{"formula": "Bi2ScInO6 (bismuth scandium indium oxide)", "sg": "No. 146", "xc": "r²SCAN shifted to the HSE06 gap", "onset of direct absorption at 1 per μm [eV]": 4.40, "computed onset above band gap [eV]": 0.24, "onset of direct absorption at 10 per μm [eV]": 4.44, "direct absorption at 589 nm [per μm]": 0.00, "efficiency of an ideal solar cell 0.5 μm thick by direct absorption [%]": 0.0}
{"formula": "AgMn2InS4 (silver manganese indium sulfide)", "sg": "No. 121", "xc": "r2SCAN", "distance to the next valence band of its spin [eV]": 0.10}
{"formula": "KTl5Br6 (potassium thallium bromide)", "sg": "No. 12", "xc": "r²SCAN+rVV10", "band centre from the valence band top (filled shells, Br 4p) [eV]": -1.86}
{"formula": "La2Ru2Ga3", "sg": "P-1", "xc": "r2SCAN", "colour CIELAB (L*)": 78, "colour CIELAB (a*)": 1, "colour CIELAB (b*)": 2, "colour CIELAB (C*)": 2}
{"formula": "GePSe", "sg": "No. 52", "xc": "r²SCAN+rVV10", "hole mass (along c) [m_e]": 0.79, "hole mass (along b) [m_e]": 0.91, "hole mass (along a) [m_e]": 0.91}
{"formula": "Ca3Pd3Al8", "sg": "C2/m", "xc": "r2SCAN", "remark": "metallic, and in good metals electrons carry most of the heat", "bulk over shear modulus": 1.78, "longitudinal sound speed [km/s]": 5.96, "transverse sound speed [km/s]": 3.38, "mean sound speed [km/s]": 3.75, "Debye temperature [K]": 421, "minimum lattice thermal conductivity [W/(m K)]": 1.0}
{"formula": "CdInF3", "sg": "C2/m", "xc": "r²SCAN+rVV10", "electron mass within layers [m_e]": 0.58, "electron density of states mass [m_e]": 0.88, "effective density of conduction states at 300 K [per cm³]": 2.1e+19, "distance to the next conduction band [eV]": 1.27, "hole mass [m_e]": 0.82, "hole mass within layers [m_e]": 0.57}
{"formula": "skutterudite P3Rh", "xc": "r2SCAN", "interband onset [eV]": 1.32, "sunlight absorbed by an opaque piece [%]": 59, "daylight through a 10 nm film [%]": 32, "mean interband ε2 from 800 to 2500 nm": 0.56}
{"formula": "intermetallic TbPtGa", "sg": "No. 62", "xc": "r2SCAN", "unscreened plasma energy of free electrons [eV]": 4.08, "least unscreened plasma energy over polarisations [eV]": 3.34, "lowest plasmon [eV]": 14.44, "plasmonic quality −ε1/ε2 at 633 nm": 0.21, "sunlight absorbed by an opaque piece [%]": 41, "daylight through a 10 nm film [%]": 36}
{"formula": "AsIrTe", "sg": "No. 198", "xc": "r2SCAN", "distance to the next valence band [eV]": 0.24}
{"formula": "Rb2CuMnSe4 (rubidium copper manganese selenide)", "sg": "No. 70", "xc": "HSE06", "computed band gap [eV]": 0.31}
{"formula": "intermetallic Mg2ZnGa9", "sg": "No. 123", "xc": "r2SCAN", "permittivity at 633 nm (ε1)": -51, "permittivity at 633 nm (ε2)": 21}
{"formula": "defect chalcopyrite CdIn2Se4", "xc": "r²SCAN+rVV10 shifted to the HSE06 gap", "computed onset above band gap [eV]": 0.04, "onset of direct absorption at 10 per μm [eV]": 2.97, "direct absorption at 589 nm [per μm]": 3.6, "efficiency of an ideal solar cell 0.5 μm thick by direct absorption [%]": 24.2}
{"formula": "AgNiAuF6 (silver nickel gold fluoride)", "sg": "No. 163", "xc": "r²SCAN+U", "distance to the next valence band of its spin [eV]": 0.00}
{"formula": "AgAu2GaTe4 (silver gold gallium telluride)", "sg": "No. 121", "xc": "r²SCAN+rVV10", "unscreened plasma energy of free electrons [eV]": 3.53, "least unscreened plasma energy over polarisations [eV]": 3.30, "lowest plasmon [eV]": 1.80, "width of clear window above plasmon [eV]": 0.00, "sunlight absorbed by an opaque piece [%]": 57, "daylight through a 10 nm film [%]": 70}
{"formula": "intermetallic LaYGa2", "sg": "No. 123", "xc": "r2SCAN", "width of hyperbolic range [eV]": 0.04, "mean interband ε2 from 800 to 2500 nm": 33}
{"formula": "intermetallic TiNbMnCo", "sg": "No. 99", "xc": "r2SCAN", "resistivity times mean free path along worst axis [×10⁻¹⁶ Ω m²]": 12.3, "spin polarisation of current [%]": 19}
{"formula": "intermetallic VRh3", "sg": "No. 59", "xc": "r2SCAN", "mean Bader charge (V) [e]": 1.26, "mean Bader charge (Rh) [e]": -0.42}
{"formula": "BaInF5 (barium indium fluoride)", "sg": "No. 15", "xc": "r2SCAN", "hydrostatic bulk modulus [GPa]": 54.7}
{"formula": "KSe3 (potassium selenide)", "sg": "No. 5", "xc": "r²SCAN+rVV10", "electron density of states mass [m_e]": 1.2, "effective density of conduction states at 300 K [per cm³]": 3.1e+19, "distance to the next conduction band [eV]": 0.48, "hole mass [m_e]": 0.86, "hole density of states mass [m_e]": 0.90, "effective density of valence states at 300 K [per cm³]": 2.1e+19}
{"formula": "Pt4GaSb (platinum gallium antimonide)", "sg": "No. 123", "xc": "HSE06", "computed band gap with spin-orbit coupling [eV]": 0.00}
{"formula": "MgGa2As2 (magnesium gallium arsenide)", "sg": "No. 10", "xc": "r2SCAN", "formation energy [eV per atom]": -0.40}
{"formula": "BaFePu2N4 (barium iron plutonium nitride)", "sg": "No. 63", "xc": "r2SCAN", "volume [Å³ per atom]": 15.6}
{"formula": "intermetallic BaRhAl", "sg": "No. 62", "xc": "r2SCAN", "permittivity at 633 nm (ε1)": -2.6, "permittivity at 633 nm (ε2)": 17}